First-principles data

Q: What does r2SCAN+U give for Cr5O2(PO4)2 (space group P-1, No. 2)?
A: The dNN(P–O) is 1.50 Å and the dNN(Cr–O) is 1.98 Å.

Task: estimate the r2SCAN+U result for Mn3Fe2W(PO4)6 (space group P1, No. 1).
Answer: dNN(P–O) 1.48 Å, dNN(Mn–O) 1.86 Å, dNN(W–O) 1.86 Å and dNN(Fe–O) 2.01 Å

Task: estimate the r2SCAN meta-GGA result for Cu2HfGe (space group Cmcm, No. 63).
Answer: dNN(Cu–Cu) 2.44 Å, dNN(Cu–Ge) 2.46 Å and dNN(Hf–Ge) 2.73 Å

Task: estimate the r2SCAN+rVV10 result for K3PmDy2Se6 (space group C2/m).
Answer: dNN(Dy–Se) 2.88 Å, dNN(Pm–Se) 2.94 Å and dNN(K–Se) 3.24 Å

Q: What does r2SCAN+rVV10 give for SrLaSe2F (space group P4/nmm)?
A: The dNN(Sr–F) is 2.50 Å and the dNN(La–Se) is 2.73 Å.

Q: What does r2SCAN+rVV10 give for Pb3SnBr8 (space group R-3m)?
A: The dNN(Sn–Br) is 3.00 Å and the dNN(Pb–Br) is 3.03 Å.

Task: estimate the r2SCAN+U result for CdFe3(CO3)4 (space group P1, No. 1).
Answer: dNN(C–O) 1.28 Å, dNN(Fe–O) 2.06 Å and dNN(Cd–O) 2.34 Å

Task: estimate the r2SCAN meta-GGA result for Fe2Ni9Al (space group P4/mmm, No. 123).
Answer: dNN(Fe–Ni) 2.47 Å, dNN(Ni–Ni) 2.47 Å and dNN(Ni–Al) 2.49 Å